{"formula": "MgZn₃Se₄", "sg": "#215", "case": "Ar interstitial (Arᵢ), ordered alloy", "xc": "r2SCAN", "Bader charge of the Ar atom (defect charge 0) [e]": -0.14}